DFT results

Formula; Case; Functional; Remark; Defect-pair binding energy with a neighbouring V_Cu (positive: attractive, negative: repulsive) [eV]; Migration barrier into a neighboring Cu vacancy [eV]
Pd at an Cu site in a-Cu50Ta50; avg. over sites; RPBE on r2SCAN geometries; "not checked against measurements; a learned potential made the glass; only 2 sites gave a value; sites were chosen for an easy hop of the host's atom"; 0.04; 0.54